Computed values

Q: What does DFT (r2SCAN) give for SrCuN in Pnma?
A: The electronic part of the relative permittivity at the r²SCAN level is 9.04.

Task: estimate the DFT (r2SCAN) result for chalcopyrite zinc germanium phosphide.
Answer: electronic part of the relative permittivity at the r²SCAN level 10.56
Experimentally, ZnGeP2 (I-42d) has an electronic permittivity of 10.07 (chalcopyrite).